Calculated properties

According to r2SCAN+rVV10, the etch step *AlF + HF(g) → *AlF-F + H (on 1 O) (HF splitting its H-F bond; once the site has reacted with 1 HF) on bare α-Al2O3(0001) (1.37 nm² cell) has a zero-point correction to the activation barrier from the adsorbed state of -0.04 eV, a zero-point energy correction to the transition-state energy, relative to the separated reactants of 0.04 eV, a zero-point vibrational energy correction to the adsorption energy before reaction of 0.09 eV and a zero-point vibrational energy correction to the reaction energy, separated reactants to product of 0.10 eV.